DFT results

Calculations on TiPtS2Se2 [P-3m1] with rev-vdW-DF2 yield an incompressibility of 43 GPa.
Calculations on trigonal Ti₃VS₃Se₅ [P3m1, trigonal] (+1.5% uniaxial strain along [1-100]) with r2SCAN+D3(BJ) yield a net magnetic moment μ of 0.09 μB/atom.
With DFT (LDA), we obtain for orthorhombic Co₂NiIrAl₄ [Pmm2, orthorhombic] an average DOS within approximately ±0.2 eV of the Fermi level of 0.574 states/eV per atom and a highest spin magnetic moment among all atomic sites of 0.002 μ_B.
With BEEF-vdW, we obtain for tetragonal LaAgPb₂Al [I4̄m2, tetragonal] (on the lattice of LaAgGa2Al) an average DOS within approximately ±0.2 eV of the Fermi level of 0.452 states/eV per atom.